Simulation summary

Na3Y3Se5S [Cm], at 2 GPa by r2SCAN → lowest optical phonon at the zone centre (negative if imaginary) 87.19 cm⁻¹, mean electronic relative permittivity 5.394, long-wavelength refractive index (mean over directions) 2.323
NbMo2 [P-3m1], +3.6% biaxial strain in the (0001) plane, other dimensions held by PBEsol → lowest optical phonon at the zone centre (negative if imaginary) 178.9 cm⁻¹
LaAgO2 [#194] by PBE → lowest optical phonon at the zone centre (negative if imaginary) 26.43 cm⁻¹, mean electronic relative permittivity 4.721, long-wavelength refractive index (mean over directions) 2.173, birefringence (extraordinary less ordinary index) -0.044
LuGaAl2O6 [#146] by SevenNet-0 (machine-learned potential) → lowest optical phonon at the zone centre (negative if imaginary) 135.4 cm⁻¹
InC [P63mc] by LDA → lowest optical phonon at the zone centre (negative if imaginary) 78.71 cm⁻¹
SiC7 [#215], +2.4% biaxial strain in the (001) plane by MEAM (force field) → lowest optical phonon at the zone centre (negative if imaginary) 489.2 cm⁻¹
TaW3Si8 [#71] by PET-OMat-S (machine-learned potential) → lowest optical phonon at the zone centre (negative if imaginary) 142.5 cm⁻¹
Ti2CdPb [#47], +1.5% biaxial strain in the (001) plane by PBE → lowest optical phonon at the zone centre (negative if imaginary) 60.63 cm⁻¹
6H-SiC [P63mc] by PBE → lowest optical phonon at the zone centre (negative if imaginary) 140.5 cm⁻¹
B2 NiAl, +1.5% biaxial strain in the (001) plane by r2SCAN → lowest optical phonon at the zone centre (negative if imaginary) 302.8 cm⁻¹
Cs2RbBiF6 [Fm-3m], on the lattice of Cs2RbYF6 by PBE → lowest optical phonon at the zone centre (negative if imaginary) -85.68 cm⁻¹
Ga3AlN4 [#65], on the lattice of Sc3AlN4 by PBE → lowest optical phonon at the zone centre (negative if imaginary) -205.4 cm⁻¹